Simulation summary

compound  symmetry  theory  intrinsic spin Hall conductivity calculated with HSE06 [ħ/e S/cm]  HSE06 spin Hall conductivity with spin polarization parallel to the spin current [ħ/e S/cm]
Li3ScMo2Ir6  Immm  HSE06, intrinsic part, bands filled at 300 K  273  197